Compound  Space group  System  Functional  Remark  Result
Y3Pt2Ni  -  (110) film, about 12 Å thick ({110} on the underlying cubic axes)  SG4  -  work function 3.2 eV
Pd₂LaBaP₂  P-3m1  (11-20) surface plane, thickness t = 8.4 Å  r²SCAN  -  mean distance to the nearest neighbour 2.634 Å; distance between the film's outermost nuclei 6.664 Å; shortest distance between two atoms 2.367 Å
Pt₉RuMg₂  P4/mmm  substitutional gold on the platinum site (site 3 of 4), 1 of 18 replaced  optB86b-vdW  -  density of states within about 0.4 eV of the Fermi level 0.963 states/eV per atom
Ta2Pd4AgHg2  C2/m  -  vdW-DF  doubtful: it includes the strain energy of another functional's geometry  formation energy 0.0 eV/atom